First-principles data

Task: estimate the r2SCAN+rVV10 result for body-centered tetragonal indium (101) deposited on CsCl-type NdZn (111).
Answer: interface separation energy 2.17 J/m^2, shortest distance across the interface 3.00 angstrom and contact potential 1.44 eV